Calculations on FeIn2O4(OH) (P3m1) with r2SCAN+rVV10 yield a mean atomic volume of 11.3 Å3/atom.
With r2SCAN+rVV10, we obtain for LaLuTe3 (P4/mmm) a mean atomic volume of 32.8 Å3/atom.
Calculations on C<sub>4</sub>P<sub>2</sub>F<sub>12</sub> (P-1) with r2SCAN+rVV10 yield a mean atomic volume of 12.9 Å3/atom.
With DFT (r2SCAN), we obtain for Sc<sub>2</sub>TiSi (P4<sub>2</sub>/n) a mean atomic volume of 19.9 Å3/atom.